DFT results

rev-vdW-DF2 gives a two-dimensional crystal of CdMn2Br6 (C2/m, No. 12) (1L nanosheet) an IP of 6.18 eV. DFT (PBEsol) gives GaAlP2(100) (C2/m, No. 12) (film thickness 6.4 Å) an IP of 5.67 eV. TASK predicts that a two-dimensional crystal of GeBi2Se4 (R-3m, No. 166) (2 monolayers) has an IP of 5.63 eV. DFT (PBEsol) predicts that the (010) surface of CdSiPAs (Cc) (4.1 Å film) has an IP of 5.55 eV.